Computed values

r²SCAN gives EuO (Fm-3m) a largest atomic moment of 6.65 μB, a magnetisation of 2.53 T, a size of the spin polarisation at Fermi level of 84 % and a lead of parallel spins over the best other order of 22 meV per magnetic atom. When it is measured, the ordered moment is 6.9 μB (rock salt, for Eu) and the saturation magnetisation is 2.4 T (NaCl type, approximate).
r²SCAN gives Na3SrMo4O12 (Im-3m) a largest atomic moment of 0.10 μB, a magnetisation of 0.04 T and a size of the spin polarisation at Fermi level of 1 %.